DFT results

Phosphorus-site aluminum (site 3 of 4) in monoclinic ZnP$_2$ (1 out of 16) was studied in v2-sregTM, where its calculated HOMO-LUMO gap equals 0.067 eV.
Within r2SCAN meta-GGA, a neutral Al interstitial in BaAuAl6 [P4/mmm] (32-atom cell) is found to have a largest displacement of a host atom of 0.114 Å.
Within OFR2, a sheet of Y2OBr2 [C2/m] (2 layers) is found to have an E$_{vac}$ − E$_{VBM}$ of 4.20 eV.
Within r2SCAN meta-GGA, MnRu$_2$As [Fm-3m, no. 225] is found to have a ΔH$_f$ of -0.23 eV/atom.